First-principles data

At the r2SCAN level, orthorhombic chromium cobalt phosphide CrCoP [Pnma, orthorhombic] (remark: the magnetic order is undecided) shows a largest atomic moment of 2.87 μB, a magnetisation of 0.48 T, a size of the spin polarisation at Fermi level of 6 % and a lead of parallel spins over the best other order of -69 meV per magnetic atom.
At the r2SCAN level, orthorhombic sodium gold germanide NaAuGe [Imm2, orthorhombic] shows a formation energy of -0.3 eV/atom.
According to r²SCAN+rVV10, a (001)-oriented orthorhombic intermetallic Cr2Rh3 surface [Cmcm, orthorhombic] has a surface energy of 2.4 J/m2.
At the r2SCAN level, a (110)-oriented monoclinic K3BN2 surface [P2_1/c, monoclinic] shows an ionization energy of 1.4 eV.
At the r2SCAN level, a (0001)-oriented hexagonal intermetallic Hf3Al surface [P6_3/mmc, hexagonal] shows a surface energy of 2.0 J/m2.
At the r²SCAN+D4 level, rhombohedral silver platinum fluoride Ag2PtF6 [R-3, rhombohedral] shows a formation energy of -1.4 eV/atom.
According to HSE06, Y4Zr3O12 [P-1] has a formation energy of -3.7 eV/atom.
According to LDA, orthorhombic sodium barium germanide NaBaGe [Cmcm, orthorhombic] has a volume of 32 Å³/atom.
At the HSE06 level, tetragonal palladium sulfide shows a calculated band gap of 0.8 eV. Experiment gives it a band gap of 1.6 eV (approximate, n-type).
According to r2SCAN, a (10-11)-oriented rhombohedral niobium oxide Nb3O surface [R-3c, rhombohedral] has a work function of 3.6 eV.
At the r2SCAN level, monoclinic SrSiP2 [C2/c, monoclinic] shows a net magnetic moment of 0.0 μB/atom.
According to r2SCAN, tetragonal intermetallic CaTi2Ir2 [I4/mmm, tetragonal] has a formation energy of -0.8 eV/atom.
At the DD-RSH-CAM with spin-orbit coupling level, rhombohedral silver gold oxide Ag3AuO2 [R-3m, rhombohedral] shows a calculated excess of the least direct gap over the band gap by DD-RSH-CAM of 0.05 eV.
According to the study of a defect in HSE06 (with r²SCAN's lattice and size correction), interstitial Ni in Li2TaNbO6 [R3] has a defect's donor level by HSE06, below the conduction-band bottom of 0.68 eV and a defect's deepest level by HSE06, from the nearer band edge of 1.47 eV.
According to the study of a defect (r²SCAN+rVV10, against HSE06's band edges, with one trapped carrier's self-interaction removed), Cu on Hg's site in MgHg2S3 [Imm2] has a defect's formation energy in mid-gap, under the growth that favours it of 0.40 eV and a defect's formation energy in mid-gap on its cheapest site, under the growth that favours it of 0.40 eV.
At the PBEsol level, rhombohedral intermetallic TiV7 [R-3m, rhombohedral] shows a net magnetic moment of 0.0 μB/atom.